LaNi2B2C (I4/mmm), r2SCAN structure by LAK + Boltzmann transport with a constant mean free path (remark: not checked against measurements) → transverse orbital magnetoresistance Δρ/ρ (averaged over three axes, with field times mean free path at 100 T nm) 0.66 %, transverse orbital magnetoresistance Δρ/ρ (averaged over three axes, with field times mean free path at 1000 T nm) 21 %, longitudinal orbital magnetoresistance Δρ/ρ (averaged over three axes, with field times mean free path at 100 T nm) 0.38 %, longitudinal orbital magnetoresistance Δρ/ρ (averaged over three axes, with field times mean free path at 1000 T nm) 13 %
Ca4Ni4Ge3 (Cmcm), relaxed using the r2SCAN functional, a the shortest axis and c the longest by LAK + Boltzmann transport with a constant mean free path (remark: not checked against measurements) → transverse orbital magnetoresistance Δρ/ρ (averaged over three axes, with field times mean free path at 100 T nm) 4.2 %, transverse orbital magnetoresistance Δρ/ρ (averaged over three axes, with field times mean free path at 1000 T nm) 82 %, longitudinal orbital magnetoresistance Δρ/ρ (averaged over three axes, with field times mean free path at 100 T nm) 3.4 %, longitudinal orbital magnetoresistance Δρ/ρ (averaged over three axes, with field times mean free path at 1000 T nm) 38 %
Li2MgTl (Fm-3m), at the r2SCAN equilibrium geometry by r²SCAN + SOC + Boltzmann transport with a constant mean free path (remark: not checked against measurements) → transverse orbital magnetoresistance Δρ/ρ (averaged over three axes, with field times mean free path at 100 T nm) 0.51 %, transverse orbital magnetoresistance Δρ/ρ (averaged over three axes, with field times mean free path at 1000 T nm) 27 %, longitudinal orbital magnetoresistance Δρ/ρ (averaged over three axes, with field times mean free path at 100 T nm) 0.30 %, longitudinal orbital magnetoresistance Δρ/ρ (averaged over three axes, with field times mean free path at 1000 T nm) 15 %
Lu2ReC2 (Pnma), DFT-r2SCAN optimised structure, b0 < a0 < c0 by r²SCAN + SOC + Boltzmann transport with a constant mean free path (remark: not checked against measurements) → transverse orbital magnetoresistance Δρ/ρ (averaged over three axes, with field times mean free path at 100 T nm) 2.0 %, transverse orbital magnetoresistance Δρ/ρ (averaged over three axes, with field times mean free path at 1000 T nm) 45 %, longitudinal orbital magnetoresistance Δρ/ρ (averaged over three axes, with field times mean free path at 100 T nm) 0.45 %, longitudinal orbital magnetoresistance Δρ/ρ (averaged over three axes, with field times mean free path at 1000 T nm) 11 %
ScNi4Sn (F-43m), at the r2SCAN equilibrium geometry by r²SCAN + Boltzmann transport with a constant mean free path (remark: not checked against measurements) → transverse orbital magnetoresistance Δρ/ρ (averaged over three axes, with field times mean free path at 100 T nm) 2.2 %, transverse orbital magnetoresistance Δρ/ρ (averaged over three axes, with field times mean free path at 1000 T nm) 43 %, longitudinal orbital magnetoresistance Δρ/ρ (averaged over three axes, with field times mean free path at 100 T nm) 1.2 %, longitudinal orbital magnetoresistance Δρ/ρ (averaged over three axes, with field times mean free path at 1000 T nm) 19 %
Lu5Sn3 (P63/mcm), at the r2SCAN equilibrium geometry by LAK + Boltzmann transport with a constant mean free path (remark: not checked against measurements) → transverse orbital magnetoresistance Δρ/ρ (averaged over three axes, with field times mean free path at 100 T nm) 3.8 %, transverse orbital magnetoresistance Δρ/ρ (averaged over three axes, with field times mean free path at 1000 T nm) 67 %, longitudinal orbital magnetoresistance Δρ/ρ (averaged over three axes, with field times mean free path at 100 T nm) 1.6 %, longitudinal orbital magnetoresistance Δρ/ρ (averaged over three axes, with field times mean free path at 1000 T nm) 22 %
LaIr2As2 (P4/nmm), at the r2SCAN equilibrium geometry by HSE06 + Boltzmann transport with a constant mean free path (remark: not checked against measurements) → transverse orbital magnetoresistance Δρ/ρ (averaged over three axes, with field times mean free path at 100 T nm) 1.9 %, transverse orbital magnetoresistance Δρ/ρ (averaged over three axes, with field times mean free path at 1000 T nm) 40 %, longitudinal orbital magnetoresistance Δρ/ρ (averaged over three axes, with field times mean free path at 100 T nm) 0.49 %, longitudinal orbital magnetoresistance Δρ/ρ (averaged over three axes, with field times mean free path at 1000 T nm) 12 %
B2 ScIr, at the r2SCAN equilibrium geometry by LAK + Boltzmann transport with a constant mean free path (remark: not checked against measurements) → transverse orbital magnetoresistance Δρ/ρ (averaged over three axes, with field times mean free path at 100 T nm) 5.3 %, transverse orbital magnetoresistance Δρ/ρ (averaged over three axes, with field times mean free path at 1000 T nm) 120 %, longitudinal orbital magnetoresistance Δρ/ρ (averaged over three axes, with field times mean free path at 100 T nm) 0.41 %, longitudinal orbital magnetoresistance Δρ/ρ (averaged over three axes, with field times mean free path at 1000 T nm) 2.7 %